Computed values

- vanadium aluminum carbide (V2AlC), thin film exposing the (11-20) face, ~7 Å thick, indexed on the ordered crystal's axes, outermost Al replaced by Sn: HSE WF 3.8 eV
- tetragonal lanthanum copper gold germanide (LaCuAuGe2) (I-4m2, #119), (100) face, 6.4 Å thick film: HSE WF 3.9 eV
- tetragonal V-Pd compound VPd (P4/nmm, #129), (100) face, 18.3 Å thick film: HSE (remark: doubtful: a missing or small moment may come from starting with too little spin, or none) WF 4.0 eV
- tetragonal Ti-Cu-Ga compound Ti4CuGa5 (P4/m, #83), (101) face, 13.1 Å thick film: optB88-vdW WF 3.9 eV
- tetragonal LaRuAsO (P4/nmm, #129), (100) face, 8.2 Å thick film: HSE WF 3.6 eV
- Y5N (R-3m), (11-20) surface, 6.9 Å film: r²SCAN WF 3.0 eV
- monoclinic zirconium telluride (Zr2Te) (C2/m, #12), (100) face, 15.2 Å thick film: DFT-LDA WF 4.3 eV
- tetragonal Zr-Pt-Ga compound Zr4PtGa (I422, #97), (100) face, 10.0 Å thick film: HSE WF 3.1 eV
- PtPd3Bi8 (R-3), (0001) surface, 11.7 Å film: GGA-PBEsol WF 3.9 eV
- monoclinic Au-Ag-Zn compound Au3Ag2Zn2 (C2/m, #12), (001) face, 12.6 Å thick film: HSE WF 4.7 eV
- RuB, (11-20) film, about 7 Å thick, with Os for the outermost Ru: HSE WF 4.6 eV
- monoclinic Mg-Au-Ag compound Mg2Au2Ag3 (C2/m, #12), (100) face, 8.8 Å thick film: GGA-PBEsol WF 3.6 eV
- Hf6AgSb2, (10-10) film, about 13 Å thick (on the ordered crystal's own axes), with Zr for the outermost Hf: GGA-PBEsol WF 4.0 eV
- tetragonal Nb-Pd compound NbPd2 (I4/mmm, #139), (100) face, 8.4 Å thick film: HSE WF 4.3 eV
- tetragonal Rh-Ag-Zn compound RhAg3Zn4 (P4/mmm, #123), (110) face, 8.6 Å thick film: r²SCAN WF 4.6 eV
- Ti-Rh compound TiRh8, thin film exposing the (110) face, ~11 Å thick ({100} of the parent cubic lattice), outermost Rh replaced by Ru: GGA-PBEsol WF 5.0 eV
- OsO2Cl2, sheet: GGA-PBEsol WF 6.9 eV
- HfTi3C2N2 (R3m), (11-20) surface, 4.6 Å film: HSE WF 3.5 eV
- orthorhombic Ca-La-Ni-Cu compound CaLaNiCu (Amm2, #38), (110) face, 7.1 Å thick film: r²SCAN WF 3.0 eV
- monoclinic Ag-In compound Ag2In3 (C2/m, #12), (100) face, 13.5 Å thick film: GGA-PBEsol WF 4.1 eV
- orthorhombic Au-Ag-Zn compound AuAg5Zn6 (Cmmm, #65), (010) face, 6.6 Å thick film: r²SCAN (remark: doubtful: the k-mesh, or the interpolation on it, may be too coarse) WF 4.6 eV
- hexagonal hafnium molybdenum nitride (HfMo2N3) (P6322, #182), (10-10) face, 13.0 Å thick film: HISS (remark: doubtful: the differences between the cells may be largely numerical noise or rounding) WF 3.1 eV
- palladium zinc boride (Pd6Zn2B), thin film exposing the (111) face, ~9 Å thick, indexed on the ordered crystal's axes, outermost Pd replaced by Rh: HSE WF 4.7 eV
- tetragonal ordered Ca3Ga0.5Al0.5 (I4/mmm, #139), (100) face, 7.9 Å thick film: HISS WF 3.0 eV